orthorhombic ordered WGe₀.₅Si₁.₅ [Cmmm, No. 65] (-1% uniaxial strain along [100]) was studied in PBEsol, where its volume equals 13.7 Å³ per atom.
Within SevenNet-l3i5+D3(BJ) (machine-learned potential), rhombohedral ordered KCl₀.₅Br₀.₅ [R-3m, No. 166] (-1.5% uniaxial strain along [11-20]) is found to have an energy relative to the unstrained cell of 0.408 meV/atom and a uniaxial stress, positive in tension of -0.262 GPa.
Within PBE, a sheet of MoSeTe (+3% biaxial strain in its plane) is found to have a work function of 4.77 eV.
rhombohedral CoFe [R-3m, No. 166] was studied in rSCAN (remark: doubtful: it relaxed to a cell whose proportions differ from the given one's by over 8%), where its density of states within about 0.2 eV of the Fermi level equals 0.675 states/eV per atom, its mean Fermi velocity equals 4.205 10⁵ m/s, its spin polarisation near the Fermi level equals -63.70 %, its largest spin moment on one atom equals 2.922 μB and its energy relative to the Pmm2 structure equals 120.6 meV/atom. In the lab, Fe0.5Co0.5 (alloy) shows an ordered moment of 2.9 μB (for Fe, neutron diffraction).
Within PBEsol, L11 CuNi [R-3m, No. 166] is found to have a volume of 10.8 Å³ per atom.
Si5GeN8 [Pm] (-1.6% biaxial strain in the (100) plane) was studied in PBEsol, where its lattice constant a equals 7.718 Å, its lattice constant b equals 2.892 Å, its lattice constant c equals 7.578 Å, its density equals 3.652 g/cm³, its mean distance to the nearest neighbour equals 1.731 Å and its shortest distance from Ge to its first shell of neighbours equals 1.783 Å.
Within CHGNet 0.3.0 (machine-learned potential), PtNiAl2 [P4/mmm] (remark: without LO-TO splitting) is found to have a highest zone-center phonon frequency of 329 cm⁻¹.
cubic Cd₃Y [Fm-3m, No. 225] (at 4 GPa) was studied in optB88-vdW, where its calculated band gap equals 0.00 eV.